Li2TiF6 [P-31m] by DFT (PBEsol) → incompressibility 64 GPa
MAX-phase GaMo₂C, Li_Ga defect, 1 in 8 by DFT (r2SCAN) → lattice parameter along the a axis 3.043 Å, c lattice constant 13.18 Å, average distance from the impurity site to the 12 nearest atoms 2.925 Å, per-atom volume change ΔV/V0 -0.464 %
CsReCl6 [R-3] by DFT (PBEsol) → transverse elastic wave velocity in the polycrystal 1.086 km s⁻¹, θD from elastic constants 119.6 K
(001) TaInO₄ surface [C2/m], 19.9 Å film by HSEsol → EA 5.41 eV
Na2MnSiO4 [Pc], Li substituting for Na (site 1 of 2), 1 in 8 by DFT (r2SCAN) → substitution energy E_sub -0.30 eV
GaZnNi [P4₂/mmc], Fe_Ni defect, 12.5% Fe by DFT (PBEsol) → density of states N(E) averaged over approximately EF ± 0.4 eV 0.402 states/eV per atom
alpha-Bi, Sn_Bi defect, 1 in 32 by DFT (LDA) (remark: doubtful) → substitution energy E_sub 0.27 eV
Al₄Cu₃ [R-3m] by DFT (PBEsol) → enthalpy of formation -0.10 eV per atom
RhAgCuI₆ [R3] by rVV10 → volume 31.2 A^3/atom
(110) AlVO₃ surface [P2₁/m], 10.4 Å film by DFT (PBEsol) (remark: not the ground state) → E_vac − EF 4.49 eV
In₂Zn₂O₅ [R3m] by DFT (PBEsol) → elastic stiffness constant C13 92.95 GPa, elastic stiffness constant C33 211.7 GPa, elastic stiffness constant C44 44.53 GPa, Poisson's ratio (Hill) 0.361, longitudinal wave velocity of the polycrystalline aggregate 5.735 km s⁻¹, transverse elastic wave velocity in the polycrystal 2.678 km s⁻¹
PdCoFe₂ [P4/mmm], Pt_Pd defect (site 1 of 2), 16.7% Pt by DFT (PBEsol) → lattice parameter along the a axis 2.716 Å, c lattice constant 19.75 Å, average distance from the impurity site to the 12 nearest atoms 2.671 Å, per-atom volume change ΔV/V0 0.114 %
WPO₄F [C2/c] by DFT (r2SCAN) (remark: doubtful: it includes the strain energy of another functional's geometry) → enthalpy of formation -2.14 eV per atom
(10-10) InPd₄Sc₂Y surface [R-3m], 6.7 Å film by DFT (LDA) → density of states N(E) averaged over approximately EF ± 0.2 eV 0.747 states/eV per atom
(010) InSc₂N₃ surface [Pmmn], 9.1 Å film by hybrid DFT (HSE06) → ionization energy 4.36 eV
1T-SiTe₂, Mn_Si defect, 1 in 9 by rev-vdW-DF2 (remark: doubtful) → density of states N(E) averaged over approximately EF ± 0.4 eV 0.421 states/eV per atom, total spin magnetic moment of the cell 2.53 μ_B